DFT results

Q: What does TASK give for oxygen vacancy near the a-HfO₂/a-In₂O₃ interface (2.0 Å into the amorphous HfO2 from interface 1) (remark: one site in one model; one charge is only metastable; includes a wider rearrangement of the stack; a lower structure may be missing; the same calculation in HSE06 missed its lab check)?
A: The thermodynamic transition level ε(+2/0) relative to the valence band maximum of amorphous In₂O₃ is 2.83 eV.